gas-phase protolytic ligand exchange between YCl3 and HN(CH3)2 forming Y(N(CH3)2)Cl2 and HCl by PBE0-D3(BJ)//ωB97X-D3(BJ) (remark: the same calculation in ωB97M-V missed its lab check on transition metals' reaction enthalpies) → H(products) − H(reactants) at 298 K 104.5 kJ mol⁻¹
formation of W(CH2)(CH3)5 and NH3 from W(CH3)6 and NH2 via gas-phase abstraction by PW6B95-D3(BJ)//ωB97X-D3(BJ) (remark: the same calculation in ωB97M-V missed its lab check on transition metals' reaction enthalpies; a species has a lower, rearranged form) → H(products) − H(reactants) at 298 K -43.8 kJ mol⁻¹